DFT results

ruthenium [No. 194], in compression along [2-1-10], other stresses relaxed
functional: r2SCAN meta-GGA
remark: not checked against measurements; in r2SCAN an instability sets in before the peak
first-peak true compressive stress of the perfect crystal: 120.8 GPa
compressive engineering strain at peak stress: 15.3 %
σ_ideal/E: 0.236

carbon [No. 227], in compression along [110], other stresses relaxed
functional: DFT (PBEsol)
remark: not checked against measurements
first-peak true compressive stress of the perfect crystal: 438.8 GPa
compressive engineering strain at peak stress: 22 %

cobalt [No. 194], in compression along [10-10], other stresses relaxed
functional: r2SCAN meta-GGA
remark: not checked against measurements; the functionals may not fail in the same way; the crystal gives way abruptly
first-peak true compressive stress of the perfect crystal: 4.69 GPa
compressive engineering strain at peak stress: 3 %

silicon nitride [No. 176], β-Si3N4-type structure, in compression along [0001], other stresses relaxed
functional: r2SCAN meta-GGA
remark: not checked against measurements; in r2SCAN an instability sets in before the peak; the crystal gives way abruptly
first-peak true compressive stress of the perfect crystal: 269.4 GPa
compressive engineering strain at peak stress: 25.5 %

aluminum nitride [No. 186], wurtzite structure, in compression along [2-1-10], other stresses relaxed
functional: HSE06 on r²SCAN geometries
remark: not checked against measurements; in r2SCAN an instability sets in before the peak
theoretical compressive strength estimated at the r2SCAN peak-stress strain: 281.6 GPa